formula & space group & theory & remark & result & observed \\
\hline
Cu$_2$HgSiS$_4$ & I-42m & HSE06 & - & calculated minimum direct energy gap 1.56 eV; bandgap calculated with spin–orbit coupling (SOC) 1.55 eV; calculated minimum vertical band gap in the presence of SOC 1.55 eV & - \\
Cs$_2$SrNb$_2$O$_7$ & C2/m & HSE06 & - & calculated minimum direct energy gap 3.73 eV; bandgap calculated with spin–orbit coupling (SOC) 3.10 eV & - \\
C$_{18}$H$_{26}$N$_4$O$_{12}$Zn & P-1 & HSE06 & - & calculated minimum direct energy gap 4.46 eV; bandgap calculated with spin–orbit coupling (SOC) 4.46 eV & - \\
NaMnInBr$_4$ & P2$_1$/m & HSE06 & - & calculated minimum direct energy gap 3.98 eV & - \\
AgPd2O3 & P-3m1 & HSE06 & - & calculated minimum direct energy gap 1.25 eV; bandgap calculated with spin–orbit coupling (SOC) 0.96 eV; calculated minimum vertical band gap in the presence of SOC 1.24 eV & - \\
MnScF7 & P21 & HSE06 & - & calculated minimum direct energy gap 4.74 eV & - \\
MgGa$_2$H$_2$F$_6$ & P-3m1 & HSE06 & - & calculated minimum direct energy gap 7.80 eV; bandgap calculated with spin–orbit coupling (SOC) 7.64 eV & - \\
CaHg$_2$TeO$_6$ & R-3 & r²SCAN & - & calculated minimum direct energy gap 1.31 eV; bandgap calculated with spin–orbit coupling (SOC) 1.22 eV & - \\
LiAcAsH & P4/nmm & r²SCAN & - & calculated minimum direct energy gap 0.90 eV; bandgap calculated with spin–orbit coupling (SOC) 0.83 eV & - \\
C$_{14}$H$_{12}$CuN$_2$O$_{10}$ & P-1 & r2SCAN+rVV10 & - & calculated minimum direct energy gap 2.13 eV & - \\
Ho$_3$SbO$_3$ & C2/m & HSE06 & 4f levels left out & calculated minimum direct energy gap 1.44 eV; bandgap calculated with spin–orbit coupling (SOC) 0.86 eV; calculated minimum vertical band gap in the presence of SOC 1.43 eV & - \\
KSrBeCl$_5$ & C2/c & r2SCAN+rVV10 & - & calculated minimum direct energy gap 6.01 eV & - \\
CsVP$_2$S$_7$ & C2 & HSE06 & - & calculated minimum direct energy gap 2.48 eV & - \\
LiPuClF$_4$ & C2/m & HSE06 & - & calculated minimum direct energy gap 2.85 eV & - \\
NbO$_2$ (niobium dioxide) & P2$_1$/c & HSE06 & - & calculated minimum direct energy gap 1.57 eV; bandgap calculated with spin–orbit coupling (SOC) 1.16 eV & NbO2 (I41/a): band gap 0.88 eV \\
PbUZrO6 & P-31c & HSE06 & - & calculated minimum direct energy gap 3.07 eV; bandgap calculated with spin–orbit coupling (SOC) 2.89 eV; calculated minimum vertical band gap in the presence of SOC 2.89 eV & - \\